Calculated properties

Q: What does HSE06 on r2SCAN geometries give for an O atom (bonded to 2 In and 1 Ga; 2.57 Å from the defect) at interstitial H (charge -1; as H on metal; nearest metals Ga at 1.8 Å, In at 1.9 Å, Ga at 2.7 Å, Zn at 3.0 Å and In at 3.1 Å) in a-InGaZnO$_{4}$ (remark: such values missed their lab check; a learned potential made the glass; usually not the lowest form at this charge)?
A: The quadrupole coupling C_Q of ¹⁷O is 6.02 MHz.

Task: estimate the RPBE//r2SCAN+rVV10 result for the etch step (*O)2SiF2 + CF4(g) → (*O)SiF3 + *OCF3 (CF4 breaking the Si-O back bond) on α-quartz SiO2(0001) with 9.7 geminal silanols per nm² (1.44 nm² cell) (remark: r2SCAN+rVV10 missed its lab check on barriers; a lower path may exist).
Answer: activation barrier (from the adsorbed state) 5.13 eV, transition-state energy (relative to the separated reactants) 5.28 eV, reverse barrier 1.90 eV and overall barrier (largest rise from any state to a later one) 5.28 eV

Q: What does HSE06 give for Re$_{Hf}$ in baddeleyite-type hafnium dioxide (in its lowest form at each charge) (remark: the supercell may bias an open shell's anisotropy; not checked against measurements)?
A: The change in formation energy at a hydrostatic volume change of -1.5% (charge 0) is -6 meV, the change in formation energy at a hydrostatic volume change of +1.5% (charge 0) is 12 meV, the change in formation energy at -2% biaxial strain in the (001) plane (charge 0) is -156 meV, the change in formation energy at +2% biaxial strain in the (001) plane (charge 0) is 124 meV, the change in formation energy at -1% strain under uniaxial stress along [100] (charge 0) is 5 meV and the change in formation energy at +1% strain under uniaxial stress along [100] (charge 0) is -4 meV.

Task: estimate the r2SCAN+rVV10 result for the reaction [C2H3O2]* + Ru(C6H6)(chd) → [C2H3O2]Ru(C6H6)* + chd (Ru(C6H6)(chd) = (benzene)(1,3-cyclohexadiene)ruthenium) at a full inhibitor layer of acetic acid (bound by AcOH + NH2* → C2H3O2* + NH3; 4.3 per nm²), less one molecule per cell, on amorphous Si$_{3}$N$_{4}$, surface groups: 4.3 NH$_{2}$/nm² + 4.3 NH/nm² (1.16 nm² cell) (remark: not checked against measurements; from a constrained structure, not a true saddle; its edge-sharing tetrahedra may be unusually reactive; one patch of a glass that a learned potential made; the slab has a lower form; the true top may be higher).
Answer: transition-state energy (relative to the separated reactants) 2.14 eV and activation barrier (from the adsorbed state) 3.00 eV

Task: estimate the r2SCAN+rVV10 on rescaled rev-vdW-DF2 geometries result for atomic H on the stepped Mo(321) surface (1.8 H atoms/nm², most stable site) (remark: the same calculation in rev-vdW-DF2 missed its lab check on pure metals).
Answer: adsorption energy (H taken from gaseous ½ H2, negative if exothermic) -0.88 eV

Q: What does r2SCAN ΔSCF on r2SCAN+rVV10 geometries give for a Si atom (in H3NSi3; bonded to H and N, and to 2 Ru of the surface; one of 2 alike) of reacted trisilylamine (split into H6NSi3 (on Ru) and 3 × H (on Ru)) on bare Ru(0001) surface (coverage 0.99 per nm²) (remark: not checked against measurements; other products may be lower)?
A: The core-level Si 2p3/2 binding-energy shift (relative to Si bonded to 3 H and N in gaseous SiH3(NSi2H6), after adding the adsorbate-free surface's work function) is -2.15 eV, the initial-state part of the Si 2p3/2 shift (relative to Si bonded to 3 H and N in gaseous SiH3(NSi2H6), after adding the adsorbate-free surface's work function) is 1.06 eV and the final-state (screening) part of the Si 2p3/2 shift (relative to Si bonded to 3 H and N in gaseous SiH3(NSi2H6), after adding the adsorbate-free surface's work function) is -3.21 eV.